First-principles data

Q: What does SevenNet-0 (machine-learned potential) give for tetragonal FeIr3Ga2 (P4/mmm)?
A: The volume per atom is 14.1 Å^3/atom.

Q: What does PET-OMat-S (machine-learned potential) give for rhombohedral In2Al5P3As4 (R3m)?
A: The frequency of the lowest Γ-point optical mode (negative values denote imaginary frequencies) is 33.55 cm⁻¹.

Q: What does WC give for monoclinic GaIn3N2Sb2 (Pm)?
A: The calculated band gap is 0.00 eV.

Q: What does WC give for tetragonal CaNiSnGe2 (I4mm)?
A: The DOS within ~0.2 eV of EF is 0.360 states/eV per atom.

Q: What does DFT-r2SCAN give for tetragonal Mg3Y4Ag (P4/mmm)?
A: The volume per atom is 26.6 Å^3/atom.

Q: What does DFT (LDA) give for rhombohedral Ir3RuSe8 (R-3)?
A: The calculated band gap is 0.00 eV.

Q: What does DFT-PBEsol give for Ir3Ge (Pm-3m) (on the lattice of Ni3Ge)?
A: The elastic tensor component C44 is 443.7 GPa, the Poisson's ratio (Voigt–Reuss–Hill average) is 0.354, the longitudinal wave velocity of the polycrystalline aggregate is 7.457 km/s, the transverse wave speed cT in a polycrystalline solid is 3.548 km/s and the θD^el is 534.9 K.

Q: What does SCAN+rVV10 give for rhombohedral AgTePSe (R3m)?
A: The volume per atom is 26.8 Å^3/atom.

Task: estimate the MACE-MPA-0 (machine-learned potential) result for RuPtRhAl (F-43m).
Answer: volume per atom 14.4 Å^3/atom

Q: What does DFT-PBEsol give for Hf2TiO5 (Cmc21)?
A: The total magnetic moment per atom is 0.25 μB/atom.

Q: What does DFT-PBEsol give for tetragonal GdLa3O (P4/mmm)?
A: The B0 is 55 GPa.

Q: What does DFT-PBEsol give for α-Li3N ((0001) biaxial strain, ε∥ = +2.4%, ε⊥ = 0)?
A: The calculated minimum vertical band gap is 1.234 eV.

Q: What does DFT-HSE06 give for wurtzite-derived Mg2PN3 (+1.2% [010] uniaxial strain)?
A: The calculated minimum vertical band gap is 5.800 eV, the strain-induced change in total energy is 1.034 meV atom⁻¹ and the σ_uniaxial (tensile > 0) is 2.679 GPa.

Q: What does HSE06+D3 give for monoclinic HfSnS4 (C2/m) ((100) biaxial strain, ε = -1.5%)?
A: The a-axis length is 13.66 Å, the lattice constant b is 3.568 Å, the c is 6.255 Å, the theoretical density is 5.166 g/cm^3, the average nearest-neighbour interatomic distance is 2.522 Å and the shortest Sn–neighbor distance in the first coordination shell is 2.525 Å.

Task: estimate the DFT (LDA) result for trigonal SrRuCoO6 (P-31m) (remark: doubtful: it includes the strain energy of another functional's geometry).
Answer: total-energy difference E − E(ordered P312) 65.13 meV atom⁻¹

Q: What does DFT-HSE06 give for tetragonal LaScAl2O6 (P4/mmm)?
A: The calculated band gap is 3.44 eV.